Computed values

* Pd₁₃Te₃ (space group Fd-3m): r²SCAN ε1 at 633 nm -6.0, optical dielectric constant (imaginary part, 633 nm) 16
* Ca6Ag5Au (space group Cmmm): r²SCAN ε1 at 633 nm -8.4, optical dielectric constant (imaginary part, 633 nm) 9.5
* ScTiRh₂ (space group P4/mmm): r²SCAN ε1 at 633 nm 0.85, optical dielectric constant (imaginary part, 633 nm) 15
* Ti₄AuSi₄ (space group C2/m): r²SCAN ε1 at 633 nm 2.4, optical dielectric constant (imaginary part, 633 nm) 20
* Mn₂Te₂Se (space group R-3m): r2SCAN+rVV10 ε1 at 633 nm -0.45, optical dielectric constant (imaginary part, 633 nm) 10
* Sc₂PtSb (space group Amm2): r²SCAN ε1 at 633 nm 14, optical dielectric constant (imaginary part, 633 nm) 20
* ordered Ba₀.₅Ca₀.₅Pt₂ (space group F-43m): r²SCAN ε1 at 633 nm -8.8, optical dielectric constant (imaginary part, 633 nm) 26
* Ba₂Au₅In₃ (space group P-4m2): r²SCAN ε1 at 633 nm -11, optical dielectric constant (imaginary part, 633 nm) 17
* Au₄Ga₂Bi₃ (space group C2/m): r²SCAN ε1 at 633 nm -20, optical dielectric constant (imaginary part, 633 nm) 29
* Y₃Mg₃Rh₂Ga (space group P-62m): r²SCAN ε1 at 633 nm -4.4, optical dielectric constant (imaginary part, 633 nm) 21
* LaYB₁₂ (space group Fm-3m): r²SCAN ε1 at 633 nm 2.3, optical dielectric constant (imaginary part, 633 nm) 1.2
* Mn₂FeGe (space group F-43m): r²SCAN ε1 at 633 nm 5.2, optical dielectric constant (imaginary part, 633 nm) 24